Simulation summary

monoclinic AsCuIrO₆ (C2/c) by r²SCAN+U → energy of formation -1.02 eV/atom
monoclinic Br₄In₂KRb (P2/m) by r²SCAN+rVV10 → mean electron mass 0.46 m_e